First-principles data

NpPt2In7 (I4/mmm); r2SCAN; heat of formation -0.55 eV per atom
hexagonal CeRh3B2(10-11) (P6/mmm, #191); r2SCAN; work function Φ 3.60 eV
Hf2TiN2 (C2/m), (010) surface; RPBE; H adsorption energy (RPBE) -0.805 eV
monoclinic Sc3Zr2N4 (C2/m, #12), neutral N monovacancy, N-rich; r2SCAN; E_form 4.47 eV